Calculated properties

Formula	Space group	Method	Result
MgLi$_8$Ge	P4/m	DFT-PBE	ΔH$_f$ -0.15 eV atom⁻¹
NbRb$_2$F$_6$	P-3m1	DFT-PBE	largest site-resolved magnetic moment 0.48 μ_B; μ_0M_s 0.00 T; energy change from FM to the most stable non-FM ordering -2 meV per magnetic atom